[vdW-DF3-opt2] Ba2RhAg (space group P63/mmc): density = 5.43 g/cm³, energy above competing phases = 83 meV/atom, states at Fermi level = 0.27 per eV per atom
[r²SCAN+rVV10] RbCd4P3 (space group P4/mmm): density = 5.24 g/cm³, energy above competing phases = 24 meV/atom, cohesive energy = 2.36 eV/atom